DFT results

- 3C-carborundum, point defect B_Si, 3C polytype, charge 0, spin 1/2, about C3v symmetry, nucleus: Si with 4 C at 1.86 to 1.90 Å, 1.86 Å from the atom with the most spin, mean of 3 alike: PBEsol on HSE06 geometries net spin on the atom (in its Voronoi cell) 0.009 electrons